Calculated properties

## rhombohedral Sc₂InSe (space group R3̄m)
PET-MAD-S 1.6 (machine-learned potential) results
elastic stiffness constant C44: 54.55 GPa
ν_VRH: 0.279
polycrystalline longitudinal elastic wave velocity v_l: 4.862 km/s
isotropic aggregate V_S: 2.693 km/s
Debye temperature derived from elastic moduli: 316.6 K

## tetragonal SrZn₂InSi (space group I4mm)
PET-OMat-S (machine-learned potential) results
elastic stiffness constant C44: 33.12 GPa
ν_VRH: 0.245
polycrystalline longitudinal elastic wave velocity v_l: 4.082 km/s
isotropic aggregate V_S: 2.373 km/s
Debye temperature derived from elastic moduli: 279.9 K